Calculated properties

glassy Zr0.92Hf0.08O2 by r2SCAN+rVV10 (remark: a learned potential made the glass; this method failed its lab check; its conductivities tend to be low) -> Allen-Feldman thermal conductivity at 300 K 1.04 W/(m K), thermal diffusivity at 300 K 0.411 mm²/s
glassy O0.6La0.2Al0.2 by r2SCAN+rVV10 (remark: a learned potential made the glass; this method failed its lab check; its conductivities tend to be low) -> Allen-Feldman thermal conductivity at 300 K 0.773 W/(m K), thermal diffusivity at 300 K 0.356 mm²/s
amorphous Ta64Si23Hf13 oxide by r2SCAN+rVV10 (remark: a learned potential made the glass; this method failed its lab check; its conductivities tend to be low) -> Allen-Feldman thermal conductivity at 300 K 0.614 W/(m K), thermal diffusivity at 300 K 0.288 mm²/s
amorphous Ta59Sr18Zr18Si5 oxide by r2SCAN+rVV10 (remark: a learned potential made the glass; this method failed its lab check; its conductivities tend to be low) -> Allen-Feldman thermal conductivity at 300 K 0.660 W/(m K), thermal diffusivity at 300 K 0.302 mm²/s